Calculated properties

Calculations on the orthorhombic ZnIr2Ho2(101) surface (Immm) with DFT (r2SCAN) yield a surface energy per unit area of 1.53 J m⁻². With r2SCAN+rVV10, we obtain for the monoclinic C3AsN3F8(11-1) surface (C2/c) a surface energy per unit area of 0.11 J m⁻². Calculations on the (310) surface of TaNb2O7F (Cmmm) with DFT (r2SCAN) yield a surface energy per unit area of 0.73 J m⁻². Calculations on the C15 Pd2Sr(331) surface with DFT (r2SCAN) yield a surface energy per unit area of 1.07 J m⁻². Calculations on the orthorhombic InNbHf2(221) surface (Cmcm) with r2SCAN+rVV10 yield a surface energy per unit area of 2.08 J m⁻². Calculations on the tetragonal GaIn3P4(102) surface (I-42m) with DFT (r2SCAN) yield a surface energy per unit area of 0.75 J m⁻². Calculations on the tetragonal LaCa8(411) surface (I4/mmm) with DFT (r2SCAN) yield a surface energy per unit area of 0.54 J m⁻². Calculations on the tetragonal ZnCdGe2As4(101) surface (I-4) with r2SCAN+rVV10 yield a surface energy per unit area of 0.77 J m⁻². With DFT (r2SCAN), we obtain for the cubic Ni16Hf6Ge7(110) surface (Fm-3m) (spin polarization neglected) a surface energy per unit area of 2.05 J m⁻². With DFT (r2SCAN), we obtain for the (30-32) surface of Ho5Tl4 (P63/mcm) a surface energy per unit area of 1.10 J m⁻². With DFT (r2SCAN), we obtain for the monoclinic In16Cd7HgBr32(100) surface (C2/m) a surface energy per unit area of 0.10 J m⁻². With r2SCAN+rVV10, we obtain for the (103) surface of Y2BiO2 (I4/mmm) a surface energy per unit area of 1.00 J m⁻². Calculations on the orthorhombic Al27Cu9As17PSe18(001) surface (Pmm2) with DFT (r2SCAN) (remark: may be polar) yield a surface energy per unit area of 0.89 J m⁻². Calculations on the (10-1) surface of C2SO4F4 (P21/c) with r2SCAN+rVV10 yield a surface energy per unit area of 0.13 J m⁻². Calculations on the orthorhombic Nb2TiC(041) surface (Cmmm) with r2SCAN+rVV10 yield a surface energy per unit area of 2.75 J m⁻². Calculations on the (101) surface of Mn3FeGe2 (Amm2) (no spin) with r2SCAN+rVV10 yield a surface energy per unit area of 1.91 J m⁻².